Computed values

Fe₃Mo in No. 139 by PBEsol (remark: doubtful) → bulk modulus B 253 GPa